When a La-on-Zr substitution in baddeleyite (ZrO₂) (charge +1, spin 1, about C1 symmetry, nucleus: O with 2 Zr at 2.05 to 2.24 Å, 1 O at 2.29 Å and 1 La at 2.36 Å, with the most spin, mean of 2 alike) is calculated with r2SCAN on HSE06 geometries (remark: a lower, rearranged state exists; in a test radical the isotropic part was over 25% off the all-electron value), the ¹⁷O isotropic hyperfine coupling constant is -39.7 MHz and the ¹⁷O dipolar hyperfine coupling T (A∥ = a_iso + 2T) is -37.5 MHz.